DFT results

r2SCAN run on W2RuTiN4 [Pmm2, No. 25] finished: volume per atom = 10.3 A^3/atom
r2SCAN run on In2PSb [R3m, No. 160], using the In2AsSb cell parameters (remark: without LO-TO splitting) finished: top zone-centre optical mode = 293 cm⁻¹
PET-MAD-S 1.6 (machine-learned potential) run on Sn2Pb3Si3 [Cmm2], -1% biaxial strain in the (001) plane (remark: without LO-TO splitting) finished: top zone-centre optical mode = 402 cm⁻¹
r2SCAN run on AlIn3P4 [I-42m, No. 121], biaxial ε∥ = -2.4%, (100) plane finished: strain energy = 9.509 meV per atom, mean biaxial stress (tension positive) = -2.677 GPa
PBEsol run on LiClF2 [C2/m, No. 12] finished: volume per atom = 13.0 A^3/atom
LDA run on Pt4SiGe3 [Pmm2, No. 25] finished: calculated band gap Eg = 0.00 eV
PBEsol run on ZnAg2SiS2TeSe [Cm, No. 8] finished: volume per atom = 23.0 A^3/atom
HSE06 run on AlZr2C [R-3m, No. 166], using the Zr2GaC cell parameters finished: calculated band gap Eg = 0.00 eV
r2SCAN run on CuIn2 [C2/c, No. 15] finished: DOS near EF (about ±0.2 eV) = 0.311 states/eV per atom, Drude plasma energy ħω_p averaged over directions = 7.971 eV, directionally averaged resistivity–mean free path product = 10.01 10⁻¹⁶ Ω m²
optB88-vdW run on Mg2Sr2SeS3 [Pmm2, No. 25] finished: ΔEf = -2.06 eV/atom
PBEsol run on half-Heusler NiLuSb finished: bulk modulus = 107 GPa
r2SCAN run on Mg2SeTe [P3m1], +4.5% shear strain between [0001] and [1-100] (remark: without LO-TO splitting) finished: top zone-centre optical mode = 296 cm⁻¹
r2SCAN run on Mn6V3NbTa2 [Cmmm, No. 65], biaxial ε∥ = +1%, (010) plane finished: lowest zone-centre optic mode frequency (negative when imaginary) = 117.0 cm⁻¹
optPBE-vdW run on Ba2GeI6 [R-3m, No. 166] finished: volume per atom = 47.7 A^3/atom
PET-OMAD-S (machine-learned potential) run on CdRhMg4 [P4/mmm, No. 123] (remark: doubtful: it relaxed to a cell whose proportions differ from the given one's by over 8%) finished: volume per atom = 18.4 A^3/atom
r2SCAN+SOC run on VSiC2 [R3m, No. 160] finished: volume per atom = 10.9 A^3/atom
r2SCAN run on Sr4GeS5 [I4], at 4 GPa finished: calculated band gap Eg = 2.47 eV
PET-MAD-S 1.6+D3(BJ) (machine-learned potential) run on Zn2SSe [P3m1, No. 156], at 2 GPa finished: lattice thermal conductivity at 300 K, averaged over x, y and z = 19.66 W/(m K), κL perpendicular to c at 300 K = 20.82 W/(m K), κL,c(300 K) = 17.34 W/(m K), κl,avg (300 K, no isotope scattering) = 20.64 W/(m K)
PET-MAD-S 1.6 (machine-learned potential) run on NbMo3 [P42/mmc] finished: elastic stiffness coefficient c44 = 63.75 GPa, Poisson's ratio (Voigt–Reuss–Hill average) = 0.334, speed of sound (longitudinal, polycrystalline) = 5.528 km/s, vt (polycrystal) = 2.763 km/s, ΘD (elastic) = 363.6 K
vdW-DF2 run on BiSb3Se4Te2 [Cm, No. 8] finished: ΔEf = -0.24 eV/atom
PBEsol run on Bi2CeAg3 [P-3m1, No. 164] finished: volume per atom = 23.5 A^3/atom
r2SCAN+D3(BJ) run on SnZrSe2Te2 [Pm, No. 6] finished: a = 6.569 angstrom, lattice parameter b = 3.854 angstrom, c lattice constant = 7.019 angstrom, volumetric mass density = 5.822 g/cc, mean nearest-neighbour (NN) spacing = 2.741 angstrom, average distance from Sn to its 6 nearest neighbors = 2.860 angstrom
PBEsol+D3(BJ) run on BiAl4InSb4 [Cm, No. 8] finished: calculated band gap Eg = 0.91 eV
PBEsol run on PbCdAgNaO4 [I-4, No. 82] (remark: without LO-TO splitting) finished: top zone-centre optical mode = 513 cm⁻¹
PBEsol run on RhLiS2 [P-3m1, No. 164] finished: elastic stiffness coefficient c13 = 41.23 GPa, elastic stiffness coefficient c33 = 86.14 GPa, elastic stiffness coefficient c44 = 32.32 GPa, Poisson's ratio (Voigt–Reuss–Hill average) = 0.270, speed of sound (longitudinal, polycrystalline) = 5.251 km/s, vt (polycrystal) = 2.950 km/s
r2SCAN run on Hg3MgS2Te2 [R3m, No. 160], biaxial ε∥ = -1%, (0001) plane (remark: without LO-TO splitting) finished: top zone-centre optical mode = 281 cm⁻¹
PBEsol run on WV2Si2 [P4/mbm, No. 127] finished: ρ(300 K) = 58.7 μΩ·cm
r2SCAN+rVV10 run on ZrIr2Pd [P4/mmm] finished: ΔEf = -0.73 eV/atom
PBEsol run on Ca2NBr [R-3m] finished: elastic stiffness coefficient c44 = 33.11 GPa, highest Γ-point phonon frequency of the simulation cell = 450.8 cm⁻¹, Poisson's ratio (Voigt–Reuss–Hill average) = 0.234, speed of sound (longitudinal, polycrystalline) = 5.578 km/s, vt (polycrystal) = 3.285 km/s, ΘD (elastic) = 400.1 K
PET-MAD-S 1.6 (machine-learned potential) run on Al2CaC2 [P-3m1, No. 164] finished: volume per atom = 13.1 A^3/atom
PET-OMat-S (machine-learned potential) run on V2Sn [I4/mmm], -2% biaxial strain in the (100) plane finished: strain energy = 9.106 meV per atom, mean biaxial stress (tension positive) = -4.636 GPa
PBEsol run on CdBiO2Cl [P21/m] finished: ΔEf = -1.24 eV/atom